Computed values

Ga2SbP (space group I-42d) was studied in r2SCAN, where its density equals 5.03 g/cm³, its energy above competing phases equals 37 meV/atom and its cohesive energy equals 3.25 eV/atom.
Within r2SCAN, hafnium tantalum carbide (HfTaC2) (space group P4/mmm) is found to have a density of 13.58 g/cm³, an energy above competing phases of 28 meV/atom, a cohesive energy of 8.30 eV/atom and a states at Fermi level of 0.26 per eV per atom. Experimentally, Ta0.5Hf0.5C (alloy, rock salt, Fm-3m) has a density of 13.6 g/cm³ (X-ray diffraction).
Within r2SCAN, hafnium tantalum tungsten carbide (HfTaW2C) (space group P4/mmm) is found to have a density of 15.98 g/cm³, an energy above competing phases of 174 meV/atom, a cohesive energy of 7.91 eV/atom and a states at Fermi level of 0.32 per eV per atom.
rubidium potassium indium arsenide (RbK2InAs2) (space group Cmce) was studied in r2SCAN+rVV10, where its density equals 3.72 g/cm³, its energy above competing phases equals 26 meV/atom and its cohesive energy equals 2.49 eV/atom.
Within r2SCAN+U, Ni3SiO6 (space group R3) is found to have a density of 5.59 g/cm³ and an energy above competing phases of 59 meV/atom.
CuNi3O4 (space group Cmmm) was studied in r2SCAN+U, where its density equals 6.79 g/cm³ and its energy above competing phases equals 35 meV/atom.
Within r2SCAN, TiMo3N4 (space group P63mc) is found to have a density of 8.18 g/cm³, a cohesive energy of 5.90 eV/atom and a states at Fermi level of 0.60 per eV per atom.
Within r2SCAN, PtPHS (space group Pc) is found to have a density of 6.26 g/cm³, an energy above competing phases of 19 meV/atom and a cohesive energy of 4.07 eV/atom.
Within r2SCAN+rVV10, Cs3KNa2Y2O2F10 (space group C2/c) is found to have a density of 4.04 g/cm³, an energy above competing phases of 42 meV/atom and a cohesive energy of 4.74 eV/atom.
Within r2SCAN, MgAu2O4 (space group I41/amd) is found to have a density of 7.91 g/cm³ and a cohesive energy of 3.75 eV/atom.
CuBS2 (space group I-42d) was studied in r2SCAN+rVV10, where its density equals 4.13 g/cm³, its energy above competing phases equals -23 meV/atom and its cohesive energy equals 4.60 eV/atom.
Within r2SCAN+rVV10, Ba2OS (space group Pmmn) is found to have a density of 4.84 g/cm³, an energy above competing phases of 65 meV/atom and a cohesive energy of 5.17 eV/atom.
Within r2SCAN, TaSi2 (tantalum disilicide) (space group Fddd) is found to have a density of 9.02 g/cm³, an energy above competing phases of 32 meV/atom, a cohesive energy of 6.19 eV/atom and a states at Fermi level of 0.23 per eV per atom. Measurements on TaSi2 (C40, P6222) find a density of 9.1 g/cm³.
Within r2SCAN, TlSn2Br5 (space group I4/mcm) is found to have a density of 5.40 g/cm³, an energy above competing phases of -11 meV/atom and a cohesive energy of 2.79 eV/atom.
Within r2SCAN, SiSeS (space group I2_12_12_1) is found to have a density of 3.15 g/cm³, an energy above competing phases of 23 meV/atom and a cohesive energy of 3.99 eV/atom. In the lab, SiSeS (phase not stated) shows a density of 2.67 g/cm³ (orthorhombic, shock-synthesised, X-ray density).
Within r2SCAN, ZnAs2 (zinc diarsenide) (space group Pna2_1) is found to have a density of 5.11 g/cm³, an energy above competing phases of 6 meV/atom and a cohesive energy of 2.62 eV/atom. In experiments on ZnAs2 (orthorhombic), the density is 5.08 g/cm³.
Within r2SCAN, Be6SiO8 (space group P-42m) is found to have a density of 3.08 g/cm³, an energy above competing phases of 68 meV/atom and a cohesive energy of 6.27 eV/atom.
Within r2SCAN+rVV10, La2SbTe3 (space group P-4m2) is found to have a density of 6.88 g/cm³, an energy above competing phases of -2 meV/atom, a cohesive energy of 4.68 eV/atom and a states at Fermi level of 0.14 per eV per atom.
PaNTe (space group P4/nmm) was studied in r2SCAN+D4, where its density equals 9.39 g/cm³ and its energy above competing phases equals -178 meV/atom.
Within r2SCAN, Tb3PS2 (space group Immm) is found to have a density of 7.22 g/cm³, an energy above competing phases of -3 meV/atom and a states at Fermi level of 0.34 per eV per atom.
iridium indium germanide (Ir3In3Ge4) (space group Im-3m) was studied in r2SCAN, where its density equals 10.91 g/cm³, its energy above competing phases equals -58 meV/atom, its cohesive energy equals 4.72 eV/atom and its states at Fermi level equals 0.31 per eV per atom.
Zr2O3S (space group Pcca) was studied in r2SCAN, where its density equals 5.84 g/cm³ and its cohesive energy equals 7.04 eV/atom.
Within r2SCAN+rVV10, the Nd-Bi compound NdBi2 (space group Cmce) is found to have a density of 9.85 g/cm³, an energy above competing phases of 18 meV/atom and a states at Fermi level of 0.29 per eV per atom.
Within r2SCAN+D4, LiSiS (space group R-3m) is found to have a density of 2.01 g/cm³ and an energy above competing phases of 92 meV/atom.